DFT results

| formula | system | functional | remark | result |
|---|---|---|---|---|
| the aqueous oxidation of the Si-H bond of SiH2(OH)-H by H2O2 | 3 further explicit waters, etchant at 1 mol/L, multistep oxidation | ωB97M-V/SMD//B3LYP-D4 | this method missed its lab check | ΔE_el(separated reactants → reactant complex) -27.4 kJ mol⁻¹; electronic energy ΔE of transition state 1 (2 hydrogen transfers and Si–O bond formation) referenced to the free reactants 28.1 kJ mol⁻¹; ΔE_el(separated reactants → intermediate adduct) 26.7 kJ mol⁻¹; TS2 electronic energy relative to the reactant asymptote, concerted H-O formation, Si-H and O-O cleavage with H transfer 67.9 kJ mol⁻¹; product complex (PC) electronic energy relative to infinitely separated reactants -486.4 kJ mol⁻¹ |
| H3PO4-induced splitting of Zn(OH)(H2O)2-TeH (ZnTe model cluster) at its Zn–Te bond under aqueous conditions | plus 3 explicit H2O, etchant conc. 1 M, route beginning with attachment of the incoming group to the metal | ωB97M-V/SMD//B3LYP-D4 | this method missed its lab check; includes the metal's uptake of water; the metal may hold too few waters | ΔE_el(separated reactants → reactant complex) -123.4 kJ mol⁻¹; electronic energy ΔE of the first TS (formation of the zinc-oxygen bond) with the isolated reactants as zero -106.8 kJ mol⁻¹; relative electronic energy of the intermediate with the bond uncleaved and a new ligand other than water at the metal center (separated reactants = 0) -134.8 kJ mol⁻¹; electronic energy of the second transition state (Zn–Te bond breaking) with respect to the isolated reactants -88.7 kJ mol⁻¹; product complex (PC) electronic energy relative to infinitely separated reactants -100.3 kJ mol⁻¹ |
| OH⁻ cleavage of Si-C in SiF3-CH2Cl(aq), a cluster model of a low-κ film as made or after plasma | associative pathway, 3 additional explicit waters, etchant concentration 1 mol/L | ωB97M-V/SMD//B3LYP-D4 | this method missed its lab check | ΔE_el(separated reactants → reactant complex) -22.2 kJ mol⁻¹; ΔE_elec of the first intermediate (adduct) vs. separated reactants -147.4 kJ mol⁻¹; electronic energy of TS2 (Si–O bond formation) relative to separated reactants -119.5 kJ mol⁻¹; ΔE_elec of INT2 (adduct) vs. separated reactants -124.0 kJ mol⁻¹; ΔE_el(TS3, Si–C cleavage + H transfer) vs. separated reactants -16.6 kJ mol⁻¹; product complex (PC) electronic energy relative to infinitely separated reactants -245.9 kJ mol⁻¹ |
| hydrated OH⁻ cleaving the Ge-Ge bond of Ge(OGeH3)2(GeH3)-GeH3, a cluster model of Ge under its native oxide | associative pathway, 3 additional explicit waters, etchant concentration 1 mol/L | ωB97M-V/SMD//B3LYP-D4 | this method missed its lab check | ΔE_el(separated reactants → reactant complex) -45.5 kJ mol⁻¹; electronic energy ΔE of the first TS (formation of the germanium-oxygen bond) with the isolated reactants as zero -28.2 kJ mol⁻¹; ΔE_elec of the first intermediate (adduct) vs. separated reactants -54.7 kJ mol⁻¹; electronic energy of TS2 (Ge–Ge bond cleavage) relative to separated reactants -18.1 kJ mol⁻¹; ΔE_elec of INT2 (bond broken, new group on the center) vs. separated reactants -28.3 kJ mol⁻¹; electronic energy of the third transition state (hydrogen transfer) with respect to the separated reactants 9.5 kJ mol⁻¹ |